Calculated properties

Formula & Space group & Case & Method & Remark & Result \\
\hline
low quartz (silica) & - & O_i-O_i associate, most favourable atomic arrangement for each defect charge & DFT-HSE06 & not checked against measurements & ε(0/−) − E_v 4.22 eV \\
GaLa3Br3 & Pm-3m, cubic & r²SCAN geometry & r²SCAN + SOC + Boltzmann transport with a constant mean free path & the same calculation in r2SCAN missed its lab check; without dispersion, so weakly bound layers or chains may lie too far apart & apparent carrier concentration from the magnitude of the mean Hall coefficient at 295 K 0.574 ×10²² cm⁻³; μ_H/λ at 295 K (mean free path λ in nm) 2.30 cm² V⁻¹ s⁻¹ \\
diamond cubic silicon & - & point defect Au_i, overall spin moment 0 μB when the defect charge is +1, 1 μB when it is 0 & HISS & one charge is never the lowest (negative U) & ΔQ (+1/0) 16.40 amu^½ Å; largest shift in atomic position between the relaxed +1 and 0 charge states 1.14 Å \\
a-TiO2 slab with 4.1 surface OH per nm² & - & reaction O-H* + Mo(NtBu)2(NMe2)2 → O-Mo(NtBu)2(NMe2)* + HNMe2 (Mo(NtBu)2(NMe2)2 = bis(tert-butylimido)bis(dimethylamido)molybdenum), A = 1.46 nm² per cell & r²SCAN+rVV10 & one patch of a glass that a learned potential made & length of the Mo-O bond created by the reaction, measured in the product 2.05 Å \\
SnS monolayer (SnS structure type) & - & -2% in-plane biaxial strain, relaxed starting from a polar phase & DFT-r2SCAN & not checked against measurements & E_v vs. top-surface vacuum level -4.901 eV; CB edge position vs. top vacuum level -3.128 eV \\
SiH4(a) → SiH3(a) + H(a) on the Ru(0001) surface with a preadsorbed silicon density of 11.8 atoms/nm² & - & in-plane cell area 1.02 nm² & harmonic transition-state theory on rev-vdW-DF2 & this method missed its lab check on clean surfaces' barriers; the layer has a lower arrangement that the search missed & log10 of the reactive sticking coefficient at 300 °C -2.1 \\
Ag self-diffusion along the Σ9 (221)[1-10] symmetric tilt grain boundary in fcc Ag & - & - & DFT-PBEsol & the same calculation in r2SCAN missed its lab check & V_Ag formation energy 0.60 eV; energy of formation of an Ag self-interstitial 0.93 eV \\
gaseous HCOOMe & - & name: methyl formate & ωB97X-D3(BJ) & - & zero point energy (ZPE) 1.704 eV; lowest harmonic vibrational frequency 153 cm-1; max. harmonic vib. freq. 3194 cm-1 \\